At the r²SCAN+rVV10 level, C14H26CoO6 (space group P-1, triclinic) (remark: without LO-TO splitting) shows a highest Γ-point phonon frequency of 3298 1/cm. According to r²SCAN, zirconium digermanide (ZrGe2) (space group Cmcm, orthorhombic) (absolute temperature 600 K) (remark: metallic, and in good metals electrons carry most of the heat; by r2SCAN, their part is 27 W/(m K) at 300 K; the lattice part leaves out scattering by electrons, so may be too high) has a lattice contribution to the thermal conductivity parallel to a of 8.2 W/m·K, a lattice thermal conductivity along [010] of 3.3 W/m·K and a phonon thermal conductivity parallel to c of 9.2 W/m·K.